Simulation summary

- Cr3Si-type triniobium aluminide, -1% uniaxial deformation along [001]: PBEsol theoretical band gap 0.00 eV; vs measured: unstrained Nb3Al (Pm-3n): band gap 0 eV (a metal, no gap)
- monoclinic Ga₂As₂Se₃Te₃ (space group P2/m, monoclinic), -0.5% uniaxial deformation along [010]: r2SCAN maximum first-shell Te–neighbour separation r_max 2.903 Å, average lateral strain 0.257 %
- orthorhombic Ba₂VO₃H (space group Immm, orthorhombic), pressure: 12 GPa: HSE06 volume 13.5 Å3/atom
- trigonal Ti₅SSe₉ (space group P3m1, trigonal), using the Hf₅SSe₉ cell parameters: r2SCAN+D3(BJ) elastic stiffness coefficient c33 10.13 GPa, elastic stiffness coefficient c44 7.76 GPa, isotropic Poisson ratio (VRH) 0.094
- rhombohedral NaIn₄I₅ (space group R-3m, rhombohedral), ε_biax = +3.6% in the (0001) plane, all other strains zero: PBEsol theoretical direct gap Eg,dir 1.351 eV
- rhombohedral GaCoF₆ (space group R-3, rhombohedral), pressure: 10 GPa: r2SCAN (remark: doubtful: two programs disagree under PBEsol) average nearest-neighbor distance 1.876 Å
- orthorhombic Rh₅CoAl₆ (space group Cmmm, orthorhombic): r2SCAN+rVV10 theoretical band gap 0.00 eV
- monoclinic C₇H₃IN₄ (space group P2₁, monoclinic), pressure: 4.5 GPa: HISS theoretical band gap 3.22 eV
- orthorhombic Zr₃NiO (space group Cmcm, orthorhombic), -3% equibiaxial strain in (001): PET-MAD-S 1.6 (machine-learned potential) volume 15.6 Å3/atom
- trigonal Ba₃SrCo₂O₉ (space group P-3m1, trigonal): r2SCAN mass per unit volume 5.843 g cm⁻³, average nearest-neighbor distance 2.053 Å, length of lattice vector a 5.593 Å, c 7.987 Å, Co-site bond length averaged over the 6 nearest neighbours 1.888 Å
- tetragonal Ta₅Nb₃Mn₄In₄ (space group I4mm, tetragonal), pressure: 7.5 GPa: r2SCAN dilatation ΔV/V -4.069 %
- ScInS2 (space group P-3m1): SCAN enthalpy of formation -1.48 eV/atom
- Ir5CoAl4 (space group P4/mmm), +1% biaxial strain in the (001) plane: PBEsol magnetization M 0.28 μB per atom
- NbFe4Rh (space group F-43m), spins tetrahedral: PBEsol magnetization M 0.00 μB per atom
- tetragonal V₂Ru (space group I4/mmm, tetragonal): HSE06 volume 13.0 Å3/atom
- α-carbon tetrafluoride (space group C2/c, monoclinic), pressure: 2 GPa: LDA effective mass of electrons 1.74 m0
- tetragonal AlMo (space group I4₁/amd, tetragonal): LDA (VWN) (remark: doubtful: it includes the strain energy of another functional's geometry) relative energy vs. the C2/m polymorph -56.49 meV atom⁻¹
- trigonal GaAl₃N₂P₂ (space group P3m1, trigonal), -0.75% equibiaxial strain in (11-20): r2SCAN length of lattice vector a 3.486 Å, c 11.45 Å, mass per unit volume 3.294 g cm⁻³, average nearest-neighbor distance 2.054 Å, distance from aluminum to the closest atom in its first coordination shell 1.887 Å, maximum first-shell Al–neighbour separation r_max 2.336 Å
- CuBC4N4 (space group P-43m), +2% biaxial strain in the (110) plane: HSE06 theoretical direct gap Eg,dir 4.870 eV, strain energy per atom 2.020 meV atom⁻¹, mean in-plane stress σ∥ (positive = tensile) 1.123 GPa
- orthorhombic Y₂PbSi (space group Amm2, orthorhombic): PBEsol volume 24.5 Å3/atom
- Zn3HfSe2Br6 (space group P21/c): r2SCAN (remark: doubtful: it includes the strain energy of another functional's geometry) enthalpy of formation -1.19 eV/atom
- Ca2GeF8 (space group C2/m), on the lattice of Sr2GeF8: HSE06 theoretical band gap 7.45 eV
- Cs2NaSbClF5 (space group I4mm): HSE06 mass per unit volume 4.169 g cm⁻³, average nearest-neighbor distance 2.478 Å, length of lattice vector a 6.595 Å, c 9.910 Å, Sb-site bond length averaged over the 5 nearest neighbours 2.201 Å
- trigonal cesium hexafluoroplatinate(IV) (space group P-3m1, trigonal): PBEsol (remark: doubtful) orientationally averaged effective hole mass (harmonic average) 7.258 m0